First-principles data

compound, space group, case, expt., method, remark, result
ThAsO4Cl, "C2/m, monoclinic", -, -, r2SCAN, -, calculated band gap 4.58 eV
Rb2NaScSb2, P-4m2, -, -, r2SCAN, -, magnetization M 0.00 μ_B/atom
VTaH2Se4, "Pm, monoclinic", -, -, r²SCAN+rVV10, -, E_f -0.72 eV atom⁻¹
ReFeLa2N5, "P4/mmm, tetragonal", -, -, r2SCAN, -, K0 224 GPa
BeNaAsO4, "Pc, monoclinic", -, -, r2SCAN, -, magnetization M 0.00 μ_B/atom
Ba3Mg4Ir4, I-43m, -, -, r2SCAN, -, mean atomic volume 24.9 Å^3/atom
KClO4, "Pnma, orthorhombic", -, -, r²SCAN+rVV10, -, magnetization M 0.00 μ_B/atom
Ga2EuH8, "I-4, tetragonal", -, -, r2SCAN, -, E_f -0.17 eV atom⁻¹
CaSiB2O6, "I-42d, tetragonal", -, -, PBE, -, E_f -2.64 eV atom⁻¹
AuCs3O2, "Ibam, orthorhombic", -, -, r²SCAN+rVV10, -, density 6.14 g cm⁻³; cohesive energy Ec 3.05 eV atom⁻¹
AgPt4Eu, "F-43m, cubic", -, -, r2SCAN, the magnetic order is undecided, largest atom-resolved magnetic moment 6.64 μB; saturation magnetic polarisation Js 0.73 T; absolute value of the spin polarization at EF 40 %; FM stabilisation energy against the most favourable competing order 1 meV per magnetic atom
InHg2CuTe4, "I-42m, tetragonal", -, -, r2SCAN, -, mean atomic volume 32.8 Å^3/atom
OsFeHf2, "Fm-3m, cubic", -, -, r2SCAN, -, magnetization M 0.00 μ_B/atom
Ru3Ti3Ge2Si, "P-62m, hexagonal", -, -, r2SCAN, -, decomposition energy (negative if stable) 30 meV atom⁻¹; electronic DOS g(EF) 0.63 per eV per atom
NOI, Pnma, -, -, r²SCAN+D4, -, magnetization M 0.00 μ_B/atom
MgTi3CN3, Pm-3m, -, -, r2SCAN, -, E_f -1.54 eV atom⁻¹
NiCuO2, "P3121, trigonal", -, -, r2SCAN, -, density 6.84 g cm⁻³; decomposition energy (negative if stable) 47 meV atom⁻¹; cohesive energy Ec 4.47 eV atom⁻¹
RuSeS, "P213, cubic", -, -, PBE, -, calculated minimum direct energy gap 0.73 eV
LuRbO2, "R-3m, rhombohedral", -, -, r2SCAN, -, static εr 14.8
PaIn3, Pm-3m, -, -, r2SCAN, -, mean atomic volume 25.1 Å^3/atom
NaVO3, C2/c, -, "NaVO3 (β, metamunirite, Pnma): density 2.92 g/cm³ (calculated from unit cell, X-ray)", r²SCAN+rVV10, -, density 3.53 g cm⁻³; cohesive energy Ec 5.31 eV atom⁻¹
PbS, "Pnma, orthorhombic", -, "PbS (Fm-3m): formation enthalpy -100.4 kJ/mol, or -0.5203 eV/atom (298 K)", r²SCAN+rVV10, -, E_f -0.66 eV atom⁻¹
TaWFeB2, Cmmm, -, -, "r²SCAN with spin-orbit coupling, self-consistent", -, "K (self-consistent r2SCAN+SOC) 4.83 MJ/m³; MAE per magnetic atom (r2SCAN, self-consistent) 1.633 meV"
NaNbN2, R-3m, -, -, HSE06, -, calculated band gap 1.91 eV
ZnNa2S2, "I-42d, tetragonal", -, -, r²SCAN+rVV10, -, mean atomic volume 19.9 Å^3/atom
GdZnI5, P-1, -, -, r²SCAN+rVV10, the magnetic order is undecided, largest atom-resolved magnetic moment 7.00 μB; saturation magnetic polarisation Js 0.00 T; FM stabilisation energy against the most favourable competing order 0.0 meV per magnetic atom
Na2GeO3, "Cmc21, orthorhombic", -, density 3.31 g/cm³ (orthorhombic), r2SCAN, -, density 3.36 g cm⁻³; decomposition energy (negative if stable) -60 meV atom⁻¹; cohesive energy Ec 4.37 eV atom⁻¹
Fe2BaO4, "P-62c, hexagonal", -, "Fe2BaO4 (hexagonal, P63/mmc): density 4.78 g/cm³ (298 K, X-ray)", r²SCAN+U, -, density 4.56 g cm⁻³; decomposition energy (negative if stable) 7 meV atom⁻¹
TaOCl3, "P42/mnm, tetragonal", -, -, r²SCAN+rVV10, -, interchain Eb 178 meV/Å; chain binding energy excluding the van der Waals correction 37 meV/Å
Au2YLiAs2, "P-3m1, trigonal", spin-restricted, -, r2SCAN, -, shear modulus G 19 GPa; elastic modulus (E) 50 GPa
Cu3Rh2Sr, "P6/mmm, hexagonal", -, -, r2SCAN, -, E_f -0.15 eV atom⁻¹
BiCeLa, "I4/mmm, tetragonal", -, -, r2SCAN, -, largest atom-resolved magnetic moment 1.33 μB; saturation magnetic polarisation Js 0.14 T; absolute value of the spin polarization at EF 10 %; FM stabilisation energy against the most favourable competing order 5 meV per magnetic atom